Compound, Space group, System, Theory, Result
YCuZnAs2, P3m1, -, r2SCAN+rVV10, shear modulus G 34 GPa; E 91 GPa
Mn3Fe2Si3, P63/mcm, (0001) surface, r2SCAN, ΔE_H* (r2SCAN) -0.75 eV; ΔE_N* (r2SCAN) -0.45 eV; E_ads(H) − E_ads(N) (r2SCAN) -0.30 eV
Ag2InGaSe4, I-4, -, r2SCAN, r2SCAN electronic dielectric constant 8.03
FePb2, I4/mcm, (110) surface, RPBE, H adsorption energy (RPBE) -0.319 eV
MnAgSn, F-43m, -, r2SCAN, V/N 21.5 Å3/atom
La7ScTa8O8N16, P1, -, HSE06, calculated electronic band gap 2.10 eV
Os3Te8, R-3, (10-11)-oriented surface, RPBE, DFT-RPBE OH adsorption energy 0.45 eV; DFT-RPBE OOH adsorption energy 3.42 eV; E_ads(OH) − E_ads(OOH) (RPBE) -2.972 eV
Sr3Ga2O6, I4/mmm, -, evGW0, calculated electronic band gap 3.66 eV
FeTiO3 (iron(II) titanate), P-1, -, r2SCAN+U, net spin moment 0.00 Bohr magnetons per atom
ScCuIn2, I4/mmm, -, r2SCAN, elongation of the Wulff shape 1; flatness of the Wulff polyhedron 1.17; area fraction of the dominant facet family in the Wulff shape 23 %; mean surface energy of the equilibrium morphology 1.08 J/m^2; nanoparticle formation energy (size 5 nm) -0.212 eV/atom; equilibrium morphology sphericity 0.96
Al2Se2S, Imm2, start: r²SCAN, G₀W₀@r2SCAN, smallest vertical quasi-particle gap at the G₀W₀ level with an r²SCAN reference 3.89 eV; difference between the direct and fundamental band gaps (G0W0 from r2SCAN) 0.00 eV
PtSbP, Pbca, non-spin-polarized, r2SCAN+rVV10, ρ 9.95 g cm⁻³; cohesive energy of the solid 4.71 eV/atom